Calculated properties

We ran HSE06+D3(BJ)//r2SCAN+rVV10 on Nb/1T-PtSe2 monolayer (single adatom) (surface reaction allowed) (remark: the same calculation in r2SCAN+rVV10 missed its lab check; an atom lies within the surface; includes a reaction with the surface) and found that its E_b = E_slab + E_atom − E_slab+atom is 6.19 eV.

When a single Sn adatom on α-cristobalite SiO2(101) with 2.4 OSiMe3 and 2.4 OH per nm² (adsorbed without reacting with the surface) is calculated with PBEsol (remark: the same calculation in r2SCAN+rVV10 missed its lab check; an atom lies within the surface; the program warned about an electronic state), the E_b = E_slab + E_atom − E_slab+atom is 0.54 eV.

When a single Mg adatom on W(110), with half a layer of O in threefold hollows (2×1) (including any reaction with the surface) is calculated with r2SCAN+rVV10 (remark: this method missed its lab check; it reacts with the surface, and a lower structure may well be missing), the E_b = E_slab + E_atom − E_slab+atom is 2.05 eV.

When an isolated Ir adatom on the clean p(2×2) buckled-dimer Ge(100) surface (surface reaction allowed) is calculated with rev-vdW-DF2 (remark: the same calculation in r2SCAN+rVV10 missed its lab check; may include a change of the surface itself; an atom lies within the surface; it reacts with the surface, and a lower structure may well be missing), the E_b = E_slab + E_atom − E_slab+atom is 7.19 eV.

When a single Mg adatom on TiN(111), with a full layer of NH in the places of the next N (unreacted with the surface) is calculated with r2SCAN+rVV10 (remark: this method missed its lab check; an idealized termination), the E_b = E_slab + E_atom − E_slab+atom is 1.67 eV.

We ran r2SCAN+rVV10 on Zn/RuO2(110) (single adatom, bare surface) (adsorbed without reacting with the surface) (remark: this method missed its lab check; the slab's magnetism may be an artefact) and found that its E_b = E_slab + E_atom − E_slab+atom is 1.27 eV.

We ran r2SCAN+rVV10 on a single Bi adatom on hydroxylated monoclinic HfO2(-111), with 2.3 terminal OH and 2.3 bridging OH per nm² (unreacted with the surface) (remark: this method missed its lab check) and found that its E_b = E_slab + E_atom − E_slab+atom is 0.67 eV.

When a single Re adatom on bare AlN(10-10) (unreacted with the surface) is calculated with rev-vdW-DF2 (remark: the same calculation in r2SCAN+rVV10 missed its lab check), the E_b = E_slab + E_atom − E_slab+atom is 2.89 eV.

We ran rev-vdW-DF2 on a single Au adatom on Si(111), with one H on each top Si atom (including any reaction with the surface) (remark: the same calculation in r2SCAN+rVV10 missed its lab check; it reacts with the surface, and a lower structure may well be missing) and found that its E_b = E_slab + E_atom − E_slab+atom is 1.37 eV.

We ran HSE06+D3(BJ)//r2SCAN+rVV10 on Mg/MgO(100) (single adatom, bare surface) (adsorbed without reacting with the surface) (remark: the same calculation in r2SCAN+rVV10 missed its lab check) and found that its E_b = E_slab + E_atom − E_slab+atom is 0.62 eV.

We ran RPBE on a Re adatom on Co(0001) (adsorbed without reacting with the surface) (remark: the same calculation in r2SCAN+rVV10 missed its lab check) and found that its E_b = E_slab + E_atom − E_slab+atom is 3.84 eV.

We ran PBEsol on a Mg adatom on Ta(110) (adsorbed without reacting with the surface) (remark: the same calculation in r2SCAN+rVV10 missed its lab check) and found that its E_b = E_slab + E_atom − E_slab+atom is 2.15 eV.

When a single Ta adatom on the uncovered wurtzite ZnO(10-10) surface (surface reaction allowed) is calculated with HSE06+D3(BJ)//r2SCAN+rVV10 (remark: the same calculation in r2SCAN+rVV10 missed its lab check; may include a change of the surface itself; it reacts with the surface, and a lower structure may well be missing; the program warned about an electronic state), the E_b = E_slab + E_atom − E_slab+atom is 8.16 eV.

When one tantalum atom adsorbed on the bare (0001) face of β-phase Si3N4 (adsorbed without reacting with the surface) is calculated with r2SCAN+rVV10 (remark: this method missed its lab check; the intact adatom is only metastable; the surface is metastable, as it has a lower form), the E_b = E_slab + E_atom − E_slab+atom is 8.34 eV.

We ran PBEsol on one Mo atom on an otherwise adsorbate-free monoclinic WO3(001) slab (adsorbed without reacting with the surface) (remark: the same calculation in r2SCAN+rVV10 missed its lab check; an atom lies within the surface; rests on an intact structure that is metastable against reacting with the surface) and found that its E_b = E_slab + E_atom − E_slab+atom is 5.91 eV.

We ran PBEsol on a single Nb adatom on Ru(0001), with a quarter layer of O in hcp hollows (2×2) (including any reaction with the surface) (remark: the same calculation in r2SCAN+rVV10 missed its lab check; it reacts with the surface, and a lower structure may well be missing; the program warned about an electronic state) and found that its E_b = E_slab + E_atom − E_slab+atom is 7.88 eV.